[optB88-vdW//rev-vdW-DF2] overlayer of SiH on Si-terminated C49-TiSi2(021) (a < c < b setting), 1.36 nm² cell (remark: not checked against measurements; the surface itself rearranges): mean formation energy per adsorbate at 11.1 per nm², against SiH4(g) and H2(g) = -0.23 eV
[r2SCAN+rVV10//rev-vdW-DF2] P(ads) layer on Ni/Si-terminated NiSi(010) (unit cell with b < a < c), 1.16 nm² cell (remark: not checked against measurements): mean formation energy per adsorbate at 0.9 per nm², against PH3(g) and H2(g) = -1.58 eV, mean formation energy per adsorbate at 3.5 per nm², against PH3(g) and H2(g) = -1.57 eV, mean formation energy per adsorbate at 5.2 per nm², against PH3(g) and H2(g) = -1.29 eV, mean formation energy per adsorbate at 6.9 per nm², against PH3(g) and H2(g) = -1.07 eV, mean formation energy per adsorbate at 10.4 per nm², against PH3(g) and H2(g) = -0.81 eV, mean formation energy per adsorbate at 13.9 per nm², against PH3(g) and H2(g) = -0.65 eV
[r2SCAN+rVV10//rev-vdW-DF2] ruthenium adatoms on the (10-15) face of ruthenium, 1.35 nm² cell (remark: not checked against measurements; lies above a mixture of thinner and denser layers in rev-vdW-DF2): average formation energy per adsorbed species at 3.0 per square nanometre, referred to solid ruthenium = 0.09 eV, average formation energy per adsorbed species at 11.8 per square nanometre, referred to solid ruthenium = 0.07 eV, average formation energy per adsorbed species at 14.8 per square nanometre, referred to solid ruthenium = 0.08 eV
[rev-vdW-DF2] (CH3)3CN* adlayer on hexagonal MoSi2(10-11) (Si termination), 1.78 nm² cell (remark: not checked against measurements; the surface itself rearranges): adlayer formation energy per adsorbate at 5.6 nm⁻², from CH4(g), NH3(g) and H2(g) = 3.80 eV
[rev-vdW-DF2] rhodium (111) surface with adsorbed C2H5, 1.01 nm² cell: mean formation energy per adsorbate at 7.0 per nm², against CH4(g) and H2(g) = 1.20 eV, mean formation energy per adsorbate at 7.9 per nm², against CH4(g) and H2(g) = 1.39 eV, mean formation energy per adsorbate at 8.9 per nm², against CH4(g) and H2(g) = 1.63 eV
[r2SCAN+rVV10//rev-vdW-DF2] SiH/RhSi(011) adlayer system with Si termination (MnP-type, b < a < c), 1.58 nm² cell (remark: not checked against measurements): mean formation energy per adsorbate at 0.6 per nm², against SiH4(g) and H2(g) = -0.62 eV, mean formation energy per adsorbate at 2.5 per nm², against SiH4(g) and H2(g) = -0.78 eV, mean formation energy per adsorbate at 5.1 per nm², against SiH4(g) and H2(g) = -0.75 eV, mean formation energy per adsorbate at 7.6 per nm², against SiH4(g) and H2(g) = -0.71 eV, mean formation energy per adsorbate at 10.1 per nm², against SiH4(g) and H2(g) = -0.56 eV, mean formation energy per adsorbate at 12.6 per nm², against SiH4(g) and H2(g) = -0.39 eV
[rev-vdW-DF2] molybdenum (111) surface with adsorbed SiF, 1.2 nm² cell: adlayer formation energy per adsorbate at 12.5 nm⁻², from HF(g), SiH4(g) and H2(g) = -2.37 eV
[optB88-vdW//rev-vdW-DF2] an adlayer of Al(CH3) on Ir(111), 1.03 nm² cell (remark: not checked against measurements): mean energy of formation per adsorbate from Al(s), CH4(g) and H2(g) at 9.7 per nm² = -1.36 eV
[rev-vdW-DF2] O/Al3Sc(111) adlayer system with atomic O on the mixed Al/Sc termination, 1.16 nm² cell (remark: not checked against measurements): integral formation energy per adsorbate at 0.9 nm⁻², referred to gaseous O2 = -4.62 eV, integral formation energy per adsorbate at 13.8 nm⁻², referred to gaseous O2 = -4.79 eV
[optB88-vdW//rev-vdW-DF2] (110) facet of IrAl, Al/Ir-terminated, with adsorbed NH2, 1.02 nm² cell (remark: not checked against measurements; the surface itself rearranges): mean formation energy per adsorbate at 11.7 per nm², against NH3(g) and H2(g) = -0.14 eV, mean formation energy per adsorbate at 13.7 per nm², against NH3(g) and H2(g) = -0.01 eV, mean formation energy per adsorbate at 15.6 per nm², against NH3(g) and H2(g) = 0.11 eV
[optB88-vdW//rev-vdW-DF2] adsorbed layer of O atoms on Pt(111), 1.29 nm² cell: integral formation energy per adsorbate at 0.8 nm⁻², referred to gaseous O2 = -1.34 eV, integral formation energy per adsorbate at 2.3 nm⁻², referred to gaseous O2 = -1.29 eV, integral formation energy per adsorbate at 4.7 nm⁻², referred to gaseous O2 = -1.15 eV, integral formation energy per adsorbate at 7.0 nm⁻², referred to gaseous O2 = -0.99 eV, integral formation energy per adsorbate at 9.3 nm⁻², referred to gaseous O2 = -0.81 eV, integral formation energy per adsorbate at 14.8 nm⁻², referred to gaseous O2 = -0.26 eV
[r2SCAN+rVV10//rev-vdW-DF2] adsorbed layer of Cl atoms on Ni(111), 0.85 nm² cell (remark: not checked against measurements; its magnetic state may differ from rev-vdW-DF2's): integral formation energy per adsorbate at 10.6 nm⁻², referred to gaseous Cl2 = -2.04 eV